A Ga atom (neighbours O at 1.80, 1.84, 1.87 and 1.91 Å; nearest metal Zn at 3.09 Å; 4.81 Å from the defect) at an O vacancy holding one H (charge 0; as H on metal; the missing O was bonded to 3 Ga; nearest metals Ga at 1.6 Å, Ga at 2.0 Å, Ga at 2.1 Å, Zn at 3.2 Å and Zn at 3.3 Å) in Ga-Zn-O in the amorphous phase (Ga:Zn at. ratio 1:1) was studied in LAK on r²SCAN geometries (remark: a learned potential made the glass; it may ionize in a larger cell; this form is never the stable one in HSE06), where its s-orbital spin population in the atom's PAW sphere equals 0.002 electrons, its p spin population ρ_p inside the atom's PAW sphere equals 0.002 electrons and its d component of the site-projected spin magnetisation (PAW sphere) equals 0.001 electrons.

An In atom (neighbours O at 2.09, 2.10, 2.10, 2.20 and 2.24 Å; nearest metal In at 3.12 Å; 5.58 Å from the defect) at an O vacancy with one H 2.6 Å away (charge 0; as H on metal; the missing O was bonded to 1 Ga and 3 Zn; the metals nearest to the vacant site are Ga at 2.0 Å, Zn at 2.3 Å, Zn at 2.6 Å, Zn at 2.8 Å and Zn at 3.3 Å) in reduced-density amorphous InGaZnO4 (ρ = 5.53 g cm⁻³) was studied in LAK on r²SCAN geometries (remark: a learned potential made the glass; the structure isn't a minimum in HSE06; it may ionize in a larger cell; this form is never the stable one in HSE06), where its s-orbital spin population in the atom's PAW sphere equals 0.003 electrons, its p spin population ρ_p inside the atom's PAW sphere equals 0.001 electrons and its d component of the site-projected spin magnetisation (PAW sphere) equals 0.000 electrons.

An O atom (neighbours Ga at 1.87 Å (which has 5 O), Ga at 1.90 Å (4 O), Ga at 1.90 Å (3 O); 2.95 Å from the defect) at an O vacancy with one H 2.3 Å away (charge 0; as H on metal; the missing O was bonded to 1 In and 2 Ga; the metals nearest to the vacant site are Ga at 1.7 Å, Ga at 2.0 Å, In at 2.2 Å, Zn at 3.1 Å and Ga at 3.2 Å) in amorphous mixed oxide of indium, gallium and zinc in the atomic proportions 1:4:1 was studied in LAK on r²SCAN geometries (remark: a learned potential made the glass; this form is never the stable one in HSE06), where its s-orbital spin population in the atom's PAW sphere equals 0.007 electrons and its p spin population ρ_p inside the atom's PAW sphere equals 0.046 electrons.

Within HSE06 on r²SCAN geometries, a Ga atom (neighbours O at 1.86, 1.89 and 1.92 Å; nearest metal Ga at 2.82 Å; 3.09 Å from the defect) with the most spin in its sphere at an O vacancy holding one H (charge 0; as H on metal; the missing O was bonded to 3 Ga; nearest metals Ga at 1.8 Å, Ga at 2.3 Å, Ga at 2.8 Å, Ga at 3.1 Å and Ga at 3.6 Å) in amorphous Ga2O3 (remark: a learned potential made the glass; this form is never the stable one in HSE06) is found to have a s-orbital spin population in the atom's PAW sphere of 0.195 electrons, a p spin population ρ_p inside the atom's PAW sphere of 0.114 electrons and a d component of the site-projected spin magnetisation (PAW sphere) of 0.008 electrons.